DFT results

CsPbI3 (P4/mbm), -4.5% biaxial strain in the (001) plane by GGA-PBEsol → calculated minimum direct band gap 0.908 eV
ordered Sc<sub>0.25</sub>Ga<sub>0.25</sub>Al<sub>0.5</sub>N (P-42m, no. 111), -1.6% equibiaxial strain in (001) by DFT-LDA → calculated minimum direct band gap 3.541 eV
ordered Cd<sub>0.25</sub>Hg<sub>0.375</sub>Zn<sub>0.375</sub>S (P3m1, no. 156) by WC (remark: doubtful: the gap is so narrow that the bands may be crossed or inverted) → calculated minimum direct band gap 0.124 eV
ordered In<sub>0.75</sub>Ga<sub>0.25</sub>Se<sub>0.625</sub>S<sub>0.375</sub> (P3m1, no. 156), ε_[1-100] = +1.5%, uniaxial by HSE06@PBE → calculated minimum direct band gap 0.977 eV